the orthorhombic AuNb5(100) surface in Cmmm (6.9 Å thick) was studied in SevenNet-l3i5 (machine-learned potential), where its E_surf equals 1.58 J/m².
Within MACE-MPA-0 (machine-learned potential), the orthorhombic Co2Ge(100) surface in Pnma (4.9 Å thick) is found to have an E_surf of 1.44 J/m².
The (110) surface of BSi2P in I-42d (5.3 Å film) was studied in vdW-DF3-opt2 (remark: doubtful: it includes the strain energy of another functional's geometry), where its E_surf equals 1.95 J/m².
The (110) surface of Pd3CuIn2 in P4/mmm (4.6 Å film) was studied in r²SCAN+SOC (remark: doubtful: it includes the strain energy of another functional's geometry), where its E_surf equals 0.98 J/m².
Within DFT-HSE06, the tetragonal Te4Ti5(110) surface in I4/m (7.1 Å thick) (remark: doubtful: it includes the strain energy of another functional's geometry) is found to have an E_surf of 0.35 J/m².
Within DFT-r2SCAN, the orthorhombic BGaInSb3(100) surface in Imm2 (4.1 Å thick) is found to have an E_surf of 0.42 J/m².
Within DFT (LDA), the orthorhombic AgPdSc(010) surface in Cmcm (13.7 Å thick) (remark: doubtful: it includes the strain energy of another functional's geometry) is found to have an E_surf of 1.90 J/m².
Within DFT-PBEsol, the tetragonal GaIr2SiY(100) surface in P4/nmm (6.1 Å thick) is found to have an E_surf of 1.84 J/m².
Within PET-OMat-S (machine-learned potential), the tetragonal MgNiSc(110) surface in P4/mmm (9.0 Å thick) is found to have an E_surf of 1.06 J/m².
Within DFT-r2SCAN, the hexagonal Ge6MgNi6(10-11) surface in P6/mmm (3.8 Å thick) is found to have an E_surf of 1.15 J/m².
Within HISS, the (110) surface of NaPbIrH6 in F-43m (10.4 Å film) (remark: doubtful: it includes the strain energy of another functional's geometry) is found to have an E_surf of 0.24 J/m².
The (100) surface of CaMgBi in I4/mmm (4.5 Å film) was studied in DFT (LDA) (remark: doubtful: it includes the strain energy of another functional's geometry), where its E_surf equals 0.85 J/m².
the tetragonal CoIn2(101) surface in I4/mcm (6.3 Å thick) was studied in DFT-r2SCAN (remark: doubtful: it includes the strain energy of another functional's geometry), where its E_surf equals 0.74 J/m².
the trigonal Al2Ga2LaY(11-20) surface in P-3m1 (6.4 Å thick) was studied in PET-MAD-S 1.6 (machine-learned potential), where its E_surf equals 1.39 J/m².
the tetragonal ordered CoGe0.2Si0.8(110) surface in P4/m (13.6 Å thick) was studied in DFT-HSE06 (remark: doubtful: it includes the strain energy of another functional's geometry), where its E_surf equals 0.80 J/m².
The (110) surface of Fe2PtAu in P4/mmm (7.6 Å film) was studied in rMS-RPBEl (remark: doubtful: it includes the strain energy of another functional's geometry), where its E_surf equals 1.79 J/m².
Within DFT-HSE06, the (11-20) surface of CsYCdBr6 in P312 (14.3 Å film) is found to have an E_surf of 0.13 J/m².
Within SevenNet-l3i5 (machine-learned potential), the hexagonal MoP4TaW2(11-20) surface in P-6m2 (6.5 Å thick) is found to have an E_surf of 2.07 J/m².
Within DFT-PBEsol, the hexagonal InSe2V(11-20) surface in P-6m2 (9.8 Å thick) is found to have an E_surf of 0.88 J/m².
the tetragonal Cr4Ga(110) surface in I4/m (9.0 Å thick) was studied in DFT (LDA) (remark: doubtful: it includes the strain energy of another functional's geometry), where its E_surf equals 3.86 J/m².
Within r²SCAN+D3(BJ)-ATM, the orthorhombic KLiO(001) surface in Cmce (9.6 Å thick) is found to have an E_surf of 1.08 J/m².
the tetragonal Cl5Cs2MoO(100) surface in I4mm (14.3 Å thick) was studied in MACE-MPA-0 (machine-learned potential), where its E_surf equals 0.07 J/m².
The (111) surface of Ca2RuH6 in Fm-3m (4.1 Å film) was studied in MACE-MPA-0 (machine-learned potential), where its E_surf equals 0.58 J/m².
The (11-20) surface of RaCoO6At in P312 (5.2 Å film) was studied in DFT-PBEsol, where its E_surf equals 0.51 J/m².
the tetragonal NTaW(100) surface in P4/nmm (7.7 Å thick) was studied in HSE12s (remark: doubtful: it includes the strain energy of another functional's geometry), where its E_surf equals 3.86 J/m².
Within DFT-r2SCAN, the trigonal Pd2Se6Te(0001) surface in P-31m (9.7 Å thick) is found to have an E_surf of 0.10 J/m².
The (100) surface of HfNi2B2 in I4/mmm (6.8 Å film) was studied in DFT-PBEsol, where its E_surf equals 3.39 J/m².
the Heusler Cu2InMn(110) surface (4.3 Å thick) was studied in AM05, where its E_surf equals 1.53 J/m².
the rhombohedral Bi2S3(0001) surface in R-3c (6.2 Å thick) was studied in r²SCAN+D4, where its E_surf equals 0.41 J/m².
Within MACE-MPA-0 (machine-learned potential), the rhombohedral C2MoTaV(11-20) surface in R3m (4.5 Å thick) is found to have an E_surf of 2.89 J/m².
the monoclinic Al2Ca3Ga4(010) surface in C2/m (8.8 Å thick) was studied in DFT-PBEsol, where its E_surf equals 1.07 J/m².
the trigonal Al2In2NP3(11-20) surface in P3m1 (7.7 Å thick) was studied in DFT-r2SCAN, where its E_surf equals 0.72 J/m².